DFT-PBEsol gives aluminum-site zinc in Pt4Pd3Al (space group #12) (substitution level 1/4) an energy of substitution of 1.5 eV. WC gives titanium-site tungsten in TiV2 (space group #227) (substitution level 1/8) (remark: doubtful: it includes the strain energy of another functional's geometry) an energy of substitution of -0.6 eV. r²SCAN+D3(BJ) predicts that niobium-site bismuth in ferroelectric LiNbO3 (substitution level 1/8) has an energy of substitution of 7.3 eV. DFT-PBEsol predicts that hafnium-site manganese in HfCu2 (space group #139) (substitution level 1/9) has an energy of substitution of 1.0 eV. DFT (LDA) predicts that cadmium-site zinc in CdHgS2 (space group #122) (substitution level 1/8) (remark: doubtful: it includes the strain energy of another functional's geometry) has an energy of substitution of -0.4 eV. rev-vdW-DF2 predicts that platinum-site aluminum (site 3 of 5) in Pt5S4Se5Te (space group #156) (substitution level 1/15) (remark: doubtful: it includes the strain energy of another functional's geometry) has an energy of substitution of -1.4 eV. hybrid DFT (HSE06) predicts that Na substituting for Al in Pt3Al (space group Pm-3m) (1 in 8) has an energy of substitution of 2.9 eV. N12 predicts that zinc-site cadmium (site 2 of 3) in ScHf2Zn9 (space group #12) (substitution level 1/27) (remark: doubtful: it includes the strain energy of another functional's geometry) has an energy of substitution of 0.5 eV. r²SCAN+SOC gives palladium-site antimony in Pd3In (space group #221) (substitution level 1/24) (remark: doubtful: it includes the strain energy of another functional's geometry) an energy of substitution of -0.8 eV. DFT (r2SCAN) predicts that vanadium-site chromium in VWTaC3 (space group #156) (substitution level 1/4) (remark: doubtful: the cells may be in different spin or electronic states, so their differences needn't come from the stated change) has an energy of substitution of 1.1 eV. r²SCAN+rVV10 predicts that iron-site sodium in FePt3 (space group #123) (substitution level 1/8) has an energy of substitution of 0.6 eV. r²SCAN+D3(BJ)-ATM gives selenium-site sulfur (next to 1 Hf and 2 Sn) in Hf2ZrSn2Se10 (space group #2) (substitution level 1/20) (remark: doubtful: it includes the strain energy of another functional's geometry) an energy of substitution of -0.3 eV.